First-principles data

ordered Hf0.5Zr0.5O2 (#7), La dopant on a Hf site adjacent to a Sc dopant on a Hf site, polar orthorhombic phase, Hf and Zr in alternate (001) planes, charge -1, spin 1/2, about C1 symmetry, nucleus: O with 2 Hf at 2.05 to 2.15 Å and 1 Zr at 2.15 Å, 4.55 Å from the atom with the most spin by HSE (remark: this charge is never the stable one) => ¹⁷O A-tensor eigenvalue of smallest magnitude 0.01 MHz, ¹⁷O HFC principal value Aii (second largest in magnitude) -0.08 MHz, largest-magnitude principal value of the ¹⁷O hyperfine tensor -12.5 MHz, core-polarization contribution to the ¹⁷O isotropic hyperfine coupling constant 3.43 MHz